DFT results

| formula | symmetry | case | functional | remark | result |
|---|---|---|---|---|---|
| C2H5OH adsorbed on bare Ir(111) | - | molecularly adsorbed at 0.98 per nm² | vdW-DF2 | the same calculation in r2SCAN+rVV10 missed its lab check | adsorption energy, negative when adsorption is favourable -0.55 eV |
| cyclo-C(C)CCHCHCH adsorbed on the Ni/Si-terminated NiSi(111) surface | - | - | r2SCAN+rVV10//rev-vdW-DF2 | the same calculation in rev-vdW-DF2 missed its lab check; the surface itself rearranges | ΔEf [CH₄(g)/H₂(g) reference] 7.81 eV |
| amorphous SiO2 on rutile SnO2(101) | - | O atom (bonded to 2 Si at 1.63 to 1.65 Å with an angle of 146°; 0.3 Å into the amorphous SiO2 from the interface) in a stack | hybrid DFT (HSE06) | one small model of the interface | net charge on O from ground-state IAO population analysis -0.93 e |
| oxidation of the Si-Si linkage in Si(OH)₃-SiH₃ (a molecular model of silicon) in aqueous media with H₂O₂ as the oxidant | - | without extra explicit H₂O, c(etchant) = 1 mol/L, stepwise oxidation route | r2SCAN-D4/SMD//B3LYP-D4 | this method missed its lab check; the change with temperature is unreliable | log10 of the pseudo-first-order Eyring rate constant per bond in s⁻¹ at 80 °C and 1 mol/L etchant -5.0 |
| Ti-decorated (101̄2)[12̄10] symmetric tilt grain boundary in hcp Ru | - | substitutional at Ru site, 5.84 solute atoms/nm² | r2SCAN + Landauer transport | this method missed its lab check on pure metals' clean boundaries; may not be converged | solute contribution to the specific grain boundary resistance 0.123 fΩ m²; Sharvin-corrected specific resistance 0.667 fΩ m²; R̄ 53.7 %; conductance per area from the Landauer formula 0.8056 ×10¹⁵ S/m² |
| TaSi₂ | P6₂22, no. 180 | Si-rich by 0.2 at.% | r2SCAN + transition-state theory with r2SCAN vibrations | this method missed its lab check on diffusion in compounds; a lower path may exist | activation energy for net-transport (non-tracer) diffusion of Ta in the basal plane at 300 °C 4.99 eV; log10 of the mass-transport (not tracer) diffusion coefficient of Ta in cm²/s at 100 °C in the basal plane -71.4; log10 of the mass-transport (not tracer) diffusion coefficient of Ta in cm²/s at 300 °C in the basal plane -47.9; log10 of the mass-transport (not tracer) diffusion coefficient of Ta in cm²/s at 400 °C in the basal plane -41.4; D0,⟂c(Ta), net-transport diffusion coefficient, not tracer 9e-05 cm²/s; basal-plane activation volume ΔV* of the net-transport diffusion coefficient of Ta (not the tracer coefficient) -0.11 atomic volumes |
| gas-phase reaction Mo(Me-amd)3 → Mo(Me-amd)2 + Me-amd | - | Me-amd: N,N'-dimethylacetamidinato | PBE0-D3(BJ) | - | interatomic distance from molybdenum to the nitrogen atom of the leaving ligand in the reactant 2.158 Å; Σ(Wiberg-Mayer bond orders) to the leaving ligand 0.92; Σq_Bader over the atoms of the leaving ligand, reactant state -0.62 e; electronic bond dissociation energy without fragment relaxation 488 kJ mol⁻¹ |
| SiO₂ on biaxially strained Si₀.₇₅Ge₀.₂₅(001) (in-plane lattice constant of Si) | - | Si dangling bond (backed by two Si and one Ge, a model of the Pb1 centre) near the interface, 1.0 Å into the Si0.75Ge0.25 from interface 1, total charge 0, reaction: Si• + HF → Si-F + H | DFT (r2SCAN) | one path at one site in one model; a route with other bond changes is lower; an end point may not be fully relaxed; more than one step, with one saddle converged; not checked against measurements | energy of the transition state relative to the final state 1.13 eV |
| pristine rhodium (111) substrate | - | surface Rh atom (bonded to H and 9 Rh, and to S of the adsorbate; 0.1 Å above the adsorbate-free surface's top heavy atom; one of 2 alike) beside reacted H2S (split into S (on Rh) and 2 × H (on Rh)), adsorption density 1.01 nm⁻² | PBEsol ΔSCF on r2SCAN+rVV10 geometries | other products may be lower | binding energy of the Rh 3d5/2 photoemission line (zero at the Fermi level, calibrated using one measured line) 307.10 eV; Rh 3d5/2 binding energy shift relative to the substrate peak -0.12 eV |
| gas-phase dissociative electron attachment e⁻ + Fe(dmbd)(CO)2 → Fe(dmbd)(CO)⁻ + CO | - | dmbd: 2,3-dimethylbutadiene | B2GP-PLYP-D3(BJ)//ωB97X-D3(BJ) | not checked against measurements; a ground state's spin is unsure; spin-contaminated | reaction threshold energy from thermochemistry at 0 K 1.04 eV |
| low-density amorphous structure of InGaZnO₄ at 5.53 grams per cubic centimetre | - | In atom (bonded to 4 O; 3.59 Å from the defect) at interstitial H (charge -1; as H on metal; nearest metals In at 1.8 Å, In at 2.3 Å, Ga at 3.2 Å, Zn at 3.5 Å and Ga at 3.5 Å) | LAK on r2SCAN geometries | such values missed their lab check, which had only other elements; a learned potential made the glass; usually not the lowest form at this charge | ¹¹⁵In quadrupolar coupling constant C_Q 174 MHz |
| isolated Tc⁰–Pd⁰ atom pair | - | ΔE = E_pair − ΣE_atom, lowest electronic state identified | scalar-relativistic MP2 | not checked against measurements; less sure, as one determinant describes the pair poorly | interaction energy at a separation of 1.8 Å 2.398 eV; interaction energy at a separation of 2 Å -0.799 eV; interaction energy at a separation of 2.2 Å -1.824 eV |
| the gas-phase reaction As(NEt2)3 + NH3 → As(NH2)(NEt2)2 + HNEt2 | - | - | ωB97M(2)//PBE0-D3(BJ) | not checked against measurements; the barrier from the reactants' complex may be much higher | HTS − ΣH(separated reactants) at 298 K, one step 135.1 kJ mol⁻¹ |
| wurtzite Ga0.75Sc0.25N with Al on 25% of the cation sites | - | stress-free, one quasi-random Ga24Sc12Al12N48 cell | HSE06 on r2SCAN+rVV10 geometries | this method missed its lab check | calculated energy band gap (counting any defect levels) 4.1 eV |
| amorphous In-Ga-Zn oxide (In:Ga:Zn = 2:1:1) | - | O atom (bonded to 2 In, 1 Ga and 1 Zn; 2.78 Å from the defect) at an O vacancy holding one H (charge -1; as H on metal; the missing O was bonded to 1 In, 1 Ga and 1 Zn; nearest metals In at 2.2 Å, In at 2.6 Å, Ga at 3.3 Å, Zn at 3.6 Å and Ga at 3.8 Å) | LAK on r2SCAN geometries | such values missed their lab check; a learned potential made the glass; it may ionize in a larger cell; metals trap two of the electrons, and in HSE06 such forms are almost never as stable as charge +1; includes a lasting rearrangement of the glass | ¹⁷O QCC (C_Q) 3.26 MHz |
| the reaction AlH(CH3)F* → AlHF* + CH3* on Al-terminated Al3Ta(110) | - | - | optB88-vdW//rev-vdW-DF2 | the same calculation in rev-vdW-DF2 missed its lab check | transition-state energy relative to the adsorbed reactant 0.90 eV; transition-state energy relative to the gas-phase reactant -1.10 eV |
| amorphous In-Ga-Zn oxide (In:Ga:Zn = 1:3:6) | - | Zn atom (bonded to 5 O; 3.66 Å from the defect) at interstitial H (charge -1; as H on metal; nearest metals Zn at 1.6 Å, Zn at 1.7 Å, Ga at 2.3 Å, Zn at 2.8 Å and In at 3.1 Å) | HSE06 on r2SCAN geometries | such values missed their lab check; a learned potential made the glass; usually not the lowest form at this charge | electric quadrupole interaction constant C_Q(⁶⁷Zn) -7.6 MHz |
| wurtzite ZnO | P63mc, No. 186 | K at the Zn position, with the pure elements as reservoirs | hybrid DFT (HSE06) | not checked against measurements | formation energy with the Fermi level at midgap 2.88 eV; thermodynamically stable charge state at EF = E_VBM + Eg/2 -1 e; formation energy in the 0 charge state with the Fermi level at the valence band maximum 3.88 eV; formation energy in the -1 charge state with the Fermi level at the valence band maximum 4.15 eV |
| gaseous RhCp(C4H6) | - | C4H6: butadiene | ωB97M-V//PBE0-D3(BJ) | - | ground-state spin multiplicity (2S+1) 1 |
| isolated Ne⁰–Kr⁰ atom pair | - | ΔE = E_pair − ΣE_atom, lowest electronic state identified | scalar-relativistic PBE0 | the same calculation in r2SCAN missed its lab check on noble gases' repulsion below 80 eV | interaction energy at a separation of 2.8 Å 0.090 eV; interaction energy at a separation of 3 Å 0.034 eV |
| Ge(001)-(2×1):Cl surface, apart from the reacting sites | - | reaction Si3H8(g) → Si2H5* + SiH3* (dissociative adsorption) at the two atoms of one dimer (bare Ge and bare Ge), cell cross-section 2.56 nm² parallel to the surface | r2SCAN+rVV10 | one fragment hasn't reached its own site; other bonds change too | change in the product's energy relative to the separated reactants on including ZPE 0.06 eV |
| α-cristobalite SiO2(101) with 4.9 single silanols per nm² | - | band of the symmetric C-H stretch of CH3 bonded to N (2 modes per cell) at the reacting site after the step O-Hf(C5H5)(NMe2)2* → O-HfH(C5H5)(NMe2)* + MeN=CH2 (earlier: HfCp(NMe2)3 binds at O-H and loses NMe2 as HNMe2), 1.6 nm² cell | rev-vdW-DF2 | such values missed their lab check in r2SCAN+rVV10; the product may have lower forms | intensity-weighted average harmonic wavenumber 2880 cm-1 |
| amorphous In-Zn oxide (In:Zn = 1:3) | - | O atom (neighbours Zn at 1.95 Å (which has 4 O), Zn at 2.00 Å (4 O), Zn at 2.03 Å (4 O), Zn at 2.10 Å (4 O)), defect-free, quenched sample 4, 1 eV broadening, energy scale calibrated to ZnO's measured peak | r2SCAN with half a core hole | such values missed their lab check; a learned potential made the glass | O K-edge onset energy (σ = 0.25 Mb) 531.77 eV; spectral centroid Ec of the oxygen K-edge absorption in the range 528 to 548 eV 538.53 eV; O K-edge XANES peak energy (peak 1 of 2) 534.6 eV; O K-edge absorption peak energy (2nd of 2 peaks) 538.0 eV |
| gaseous AlH | - | name: aluminium monohydride | ωB97M-V//ωB97X-D3(BJ) | more diffuse functions might bind the anion more | Al 3p contribution to the orbital occupied by the extra electron at the optimized anion geometry 99 %; RMS orbital radius of the additional electron in the relaxed negative ion 3.0 Å |